When CoNiGeSi [Pmc2₁] (uniaxial strain ε = -4.5% along [100]) is calculated with DFT (PBEsol), the theoretical band gap is 0.0 eV.